A Va(F)^{×} center (1-fold site) in Rb4GaVF12 in P-3m1 (36-atom host supercell) was studied in HSEsol, where its calculated E_gap (HOMO-LUMO) equals 0.363 eV, its net spin magnetisation per cell equals 1 μB and its maximum local spin moment equals 0.729 μB.

A Sn(In) center in delafossite CuInO2 (site fraction 1/7) was studied in DFT (PBEsol), where its calculated E_gap (HOMO-LUMO) equals 0.000 eV.

Fe substituting for W (next to 4 S and 2 Se) in W2S3Se in C2/m (1 in 8) was studied in PBE+D3(BJ), where its calculated E_gap (HOMO-LUMO) equals 0.000 eV.

Within DFT (PBE), a Ge(P) center in Ta4As3P in C2 (dopant: Ge, 25%) is found to have a calculated E_gap (HOMO-LUMO) of 0.000 eV.

Te substituting for As (site 3 of 5) in In3Ga4P2As5 in R3m (20% Te) was studied in r2SCAN meta-GGA, where its calculated E_gap (HOMO-LUMO) equals 0.000 eV.

Cu2ZnGeTe4 in I-4 was studied in rev-vdW-DF2, where its calculated E_gap (HOMO-LUMO) equals 0.000 eV.

Within DFT-LDA, Cd substituting for Al in Ga3AlAs3Sb in Amm2 (1 in 4) is found to have a calculated E_gap (HOMO-LUMO) of 0.000 eV.

Within GFN1-xTB (tight binding), Ge3Si in P3m1 is found to have a calculated E_gap (HOMO-LUMO) of 0.184 eV.

Within PBE+D3(BJ), Ga2Al6SiN7 in Pm (distant pair) (remark: doubtful: the moment doesn't fit the electron count, so bands are partly filled on this k-mesh) is found to have a calculated E_gap (HOMO-LUMO) of 0.000 eV.

Within PBEsol+D3(BJ), a Vac(As)^{×} center (next to 1 Al and 3 Ga) in Ga2AlAs3 in P3m1 (24-atom host supercell) is found to have a calculated E_gap (HOMO-LUMO) of 0.000 eV.

Within HSEsol, Cl substituting for Se (site 1 of 3) in Zn4Se3Te in P3m1 (16.7% Cl) is found to have a calculated E_gap (HOMO-LUMO) of 0.000 eV.

An As(Te) center (next to 1 Cd and 3 Zn) in CdZn2Te3 in P3m1 (dopant: As, 16.7%) was studied in WC, where its calculated E_gap (HOMO-LUMO) equals 0.000 eV.

Within PBE+D3(BJ), a Vac(S)^{×} center (site 3 of 3) in WMo3S3Se5 in P3m1 (36-atom host supercell) is found to have a calculated E_gap (HOMO-LUMO) of 0.090 eV.

In substituting for Zn in HgZnSeTe in R3m (1 in 7) was studied in HSE06 hybrid DFT, where its calculated E_gap (HOMO-LUMO) equals 0.000 eV and its maximum local spin moment equals 0.090 μB.

Within DFT (PBEsol), In3PAs2 in Imm2 is found to have a calculated E_gap (HOMO-LUMO) of 0.000 eV.

In2Al2AsSb3 in Pmm2 was studied in DFT (PBE), where its calculated E_gap (HOMO-LUMO) equals 0.109 eV.